Compound & Case & Method & Remark & Result \\
\hline
gaseous Hf(OiPr)4 & name: tetraisopropoxohafnium & r²SCAN-D4//ωB97X-D3(BJ) & not checked against measurements & ionization energy without geometry relaxation 8.21 eV; adiabatic IE 8.30 eV \\
gaseous Ru(MeCp)(dmpd) & name: (2,4-dimethylpentadienyl)(methylcyclopentadienyl)ruthenium & B2GP-PLYP-D3(BJ)//ωB97X-D3(BJ) & not checked against measurements & ionization energy without geometry relaxation 7.16 eV; adiabatic IE 6.68 eV \\
gaseous GeH(OH)3 & name: trihydroxygermane & CCSD(T)//ωB97X-D3(BJ) & not checked against measurements & ionization energy without geometry relaxation 11.82 eV; adiabatic IE 10.91 eV \\
gaseous WOF & name: fluorooxotungsten & ωB97M-V//ωB97X-D3(BJ) & not checked against measurements & ionization energy without geometry relaxation 9.43 eV; adiabatic IE 8.79 eV; electron affinity at the fixed neutral geometry 1.87 eV \\
gaseous ZrCl2Br & name: bromodichlorozirconium & r²SCAN-D4//ωB97X-D3(BJ) & - & ionization energy without geometry relaxation 7.92 eV \\
gaseous SiFBr2I & name: dibromofluoroiodosilane & ωB97M-V//ωB97X-D3(BJ) & - & ionization energy without geometry relaxation 10.13 eV; adiabatic IE 9.87 eV \\
gaseous FeI(CO)2 & name: dicarbonyliodoiron & CCSD(T)//ωB97X-D3(BJ) & not checked against measurements & ionization energy without geometry relaxation 7.99 eV; adiabatic IE 7.70 eV; adiabatic electron affinity (AEA) 2.33 eV \\
gaseous CH2Cl & name: chloromethyl radical & CCSD(T)//ωB97X-D3(BJ) & not checked against measurements & ionization energy without geometry relaxation 8.80 eV; electron affinity at the fixed neutral geometry 0.01 eV; vertical photodetachment energy of the anion 1.56 eV \\
gaseous TiH2Cl2 & name: dichlorodihydridotitanium & PBE0-D3(BJ)//ωB97X-D3(BJ) & not checked against measurements & ionization energy without geometry relaxation 11.44 eV; adiabatic IE with rearrangement upon ionization 7.75 eV; electron affinity at the fixed neutral geometry 1.88 eV; adiabatic electron affinity (AEA) 2.30 eV; vertical photodetachment energy of the anion 2.60 eV \\
gaseous Zn(MeCp)2 & name: bis(methylcyclopentadienyl)zinc & ωB97M-V//ωB97X-D3(BJ) & not checked against measurements & ionization energy without geometry relaxation 7.44 eV; adiabatic IE 7.11 eV; AEA with rearrangement upon electron attachment 0.36 eV; anion vertical detachment energy (after anion rearrangement) 1.81 eV \\
gaseous MoCl5(NHMe2) & name: pentachloro(dimethylamine)molybdenum & PBE0-D3(BJ)//ωB97X-D3(BJ) & not checked against measurements & ionization energy without geometry relaxation 8.59 eV; electron affinity at the fixed neutral geometry 3.42 eV; adiabatic electron affinity (AEA) 3.80 eV; vertical photodetachment energy of the anion 3.95 eV \\
gaseous WOCl4(NCMe) & name: (acetonitrile)tetrachlorooxotungsten & PBE0-D3(BJ)//ωB97X-D3(BJ) & not checked against measurements & ionization energy without geometry relaxation 10.00 eV; adiabatic IE 9.39 eV; electron affinity at the fixed neutral geometry 2.71 eV; EA (adiabatic, anion made up of loosely associated fragments) 3.35 eV; vertical detachment energy (VDE) of the anion as a loosely bound fragment complex 4.19 eV \\